| Compound | System | Functional | Remark | Result |
|---|---|---|---|---|
| a rearranged form of amorphous SiO2 with F, after adsorbing 4.1 HF per nm² | 1.45 nm² cell | r²SCAN+rVV10 | a rebuilt layer, which a real surface needn't reach; from a provisional projection; one patch of a glass that a learned potential made | pre-modification ⟨ICOHP(O–Si)⟩ over unbroken backbonds of outward-displaced surface O coordinated by 1 added H -9.21 eV; average ICOHP of the intact O–Si back bonds after modification for a lifted surface O atom bonded to 1 added H -9.20 eV |
| Al(N(CH3)2)3 adsorbed on Al-terminated θ-CuAl2(001) precovered with 6.6 I per nm² | supercell area of 1.83 nm² | rev-vdW-DF2 | - | sum of net atomic Bader charges over the adsorbate 0.06 e; adsorbate-induced work function change -0.21 eV; top harmonic vibrational frequency of the adsorbed species 3009 cm-1 |
| a-In–Ga–Zn–O with cation ratio In:Ga:Zn = 1:1:4 | 84 O atoms, quenched sample no. 5, free of defects | DFT (r2SCAN) | not checked against measurements; a learned potential made the glass | initial-state contribution to the oxygen 1s binding-energy shift, averaged over the 4 sites bonded to 2 gallium and 1 zinc atoms and referenced to the average of all oxygen sites 0.13 eV; initial-state contribution to the oxygen 1s binding-energy shift, averaged over the 8 sites bonded to 1 gallium and 2 zinc atoms and referenced to the average of all oxygen sites -0.15 eV; initial-state contribution to the oxygen 1s binding-energy shift, averaged over the 12 sites bonded to 1 gallium and 3 zinc atoms and referenced to the average of all oxygen sites 0.18 eV; initial-state contribution to the oxygen 1s binding-energy shift, averaged over the 9 sites bonded to 2 indium and 2 zinc atoms and referenced to the average of all oxygen sites 0.09 eV; mean initial-state ΔE<sub>B</sub>(O 1s) of the 9 atoms bonded to 1 In, 1 Ga and 1 Zn (vs. mean of all O) -0.27 eV; mean initial-state ΔE<sub>B</sub>(O 1s) of the 8 atoms bonded to 1 In, 1 Ga and 2 Zn (vs. mean of all O) 0.25 eV |
| β-Si<sub>3</sub>N<sub>4</sub>(0001) slab covered with 6.0 F/nm² and 6.0 NH/nm² | etch step (*N)2(*NH)SiF + HF(g) + NH3(g) → (*N)(*NH)SiF2 + *NH + NH3(g) (HF breaking the Si-N back bond (to *N), with NH3 as the proton's relay), cell area 1.50 nm² | HSE06-D3(BJ)//r²SCAN+rVV10 with a CCSD(T) cluster correction | r2SCAN+rVV10 missed its lab check on barriers; a better way to the gas may need less | overall activation energy (maximum energy rise from any state to any later state, desorption included) 1.28 eV |
| Ge(100)-(2×1) slab with one OH at the same end of every dimer in a row and one H at the opposite end | Hf atom (bonded to 4 Cl, and to 2 O of the surface) of intact adsorbed HfCl4, surface coverage 0.78 nm⁻² | r²SCAN ΔSCF on r²SCAN+rVV10 geometries | not checked against measurements; at best metastable, as a reacted form is lower; less sure, as electrons probably drifted into a level that the hole pulls down; less sure for a transition metal in a compound | Hf 4f7/2 binding energy shift relative to Hf bonded to 4 Cl in gas-phase HfCl<sub>4</sub> -2.68 eV; Hf 4f7/2 BE shift due to final-state effects, referenced to Hf with 4 bonded Cl neighbors in HfCl<sub>4</sub> vapor -1.51 eV |
| AlN(10-10) surface with every topmost Al capped by one NH<sub>2</sub> and every topmost N by one H | C atom (in C2H3O2, which has no bond to the surface; bonded to 2 O and C) of reacted acetic acid (split into C2H3O2 (with no bond to the surface) and H (on N)), surface coverage 1.08 nm⁻² | r²SCAN+rVV10 | other products may be lower | C-O bond length (min) 1.26 Å; length of the longest carbon–oxygen bond 1.27 Å; interatomic distance between bonded C atoms 1.51 Å; z − z(top heavy atom of the adsorbate-free surface) 1.5 Å |
| Si-terminated MnP-type RhSi(011) with one Si atom replaced by Rh at a depth of 2.6 Å | axis convention b < a < c | RPBE on rescaled rev-vdW-DF2 geometries | the same calculation in rev-vdW-DF2 missed its lab check on pure metals | substitutional formation energy E<sub>form</sub> (Rh supplied by solid rhodium, Si removed to solid silicon) 2.98 eV; segregation energy E<sub>seg</sub> with respect to the same type of site at a depth of 4.2 Å (negative if this site is favoured) -0.23 eV |
| thermal ALD of ZrAl3 on Al-terminated D023-ZrAl3(110) from ZrCpCl3, then AlI3, then H2 | doses: 10 Pa for 2 s then 100 Pa for 10 s then 100 Pa for 10 s, with 5 s purges | a mean-field microkinetic model on rev-vdW-DF2 (worse than guessing on published processes) | this model missed its lab check; the model has no sink for the precursor's carbon, so any that stays limits growth; saturation is unsure, as dense layers rebuild the surface; etching, with solid ZrC favoured; that may be false, as this functional puts deposition too far uphill | net Al loading per cycle at T = 300 °C -1.2 atoms/nm²; net Zr loading per cycle at T = 300 °C -0.40 atoms/nm² |
| a-In–Ga–Zn–O with cation ratio In:Ga:Zn = 3:1:1 | O atom (bonded to 1 In and 2 Zn; 2.89 Å from the defect) at interstitial H (charge -1; as H on metal; nearest metals In at 1.8 Å, In at 2.0 Å, Ga at 3.2 Å, Zn at 3.3 Å and Ga at 3.5 Å) | LAK on r²SCAN geometries | such values missed their lab check; a learned potential made the glass; usually not the lowest form at this charge | C_Q(¹⁷O) 4.57 MHz |
| clean SrO-terminated tetragonal SrTiO<sub>3</sub>(001) surface after substitution of 9.9 O nm⁻² by 2 F each | reaction O(surface) + F2(g) → 2 F(surface) + 1/2 O2(g), 1.21 nm² supercell | rev-vdW-DF2//r²SCAN+rVV10 | not checked against measurements; a rebuilt layer, which a real surface needn't reach | mean energy change of the reaction on going from zero to this coverage -5.17 eV |
| gaseous RuCpCl | name: chloro(cyclopentadienyl)ruthenium | G0W0@ωB97X-D3(BJ)//ωB97X-D3(BJ) | not checked against measurements | binding energy of occupied level 1, counted from the highest, with levels of like energy grouped 8.1 eV; binding energy of occupied level 2, counted from the highest, with levels of like energy grouped 8.3 eV; binding energy of occupied level 3, counted from the highest, with levels of like energy grouped 10.3 eV; binding energy of occupied level 4, counted from the highest, with levels of like energy grouped 11.1 eV; binding energy of occupied level 5, counted from the highest, with levels of like energy grouped 11.2 eV; binding energy of occupied level 6, counted from the highest, with levels of like energy grouped 11.9 eV |
| Sr-site co-substituted SrHfO<sub>3</sub> perovskite (1 La + 1 Na, 8-f.u. cell) | stress-free Pm cell, most stable ordering found, pseudocubic frame with a ≤ b ≤ c, single-domain state at 0 K, strain held fixed | DFT (PBEsol) | the same calculation in r2SCAN+rVV10 missed its lab check | lowest principal static dielectric constant 27.3; middle eigenvalue of the static dielectric tensor 29.8; largest principal component of the total (electronic + ionic) static dielectric tensor 32.8 |